Computed values

DFT-HSE06 gives Sc2Mo2C3 [P-1] an average DOS within approximately ±0.4 eV of the Fermi level of 0.261 states/eV per atom.
DFT-HSE06 predicts that a (010)-oriented surface of orthorhombic Tl3ClBr2 [Immm, orthorhombic] (film thickness 13.0 Å) has a theoretical minimum vertical band gap of 3.597 eV.